crystal & symmetry & case & functional & remark & result \\
\hline
c-boron nitride & - & vacancy–sulfur defect pair (v$_{B}$–S$_{N}$) & HSE06 & v_B(-3) may not be converged & binding energy of the complex (n-type limit, E$_F$ = E$_c$, energy cost of separating the pair) 4.39 eV \\
SrAl$_4$O$_7$ (strontium dialuminate) & C2/c & aluminum self-interstitial & r²SCAN with HSE06 band edges & further charges may be stable & zero-phonon line (ZPL) for hole capture at q = +1 3.22 eV; E$_{rel}$ (h⁺ capture at q = +1) 1.72 eV; ⟨ħω⟩ (h⁺ capture, initial q = +1) 55 meV; classical barrier for nonradiative hole capture in charge state +1 0.33 eV; emission maximum assuming radiative hole capture by a center of charge +1 1.50 eV; spectral width of the emission at room temperature (h⁺ capture, initial q = +1) 0.82 eV \\